Crystal; Theory; Remark; Adsorption energy (negative values indicate binding) [eV]; E_form (ref. CH4(g), NH3(g), H2(g)) [eV]
CH3C(CH2)NH2 adsorbed on the Al/Cu-terminated (001) surface of η2-CuAl, indexed with b < c < a; optB88-vdW//rev-vdW-DF2; the same calculation in rev-vdW-DF2 missed its lab check; -2.11; 1.11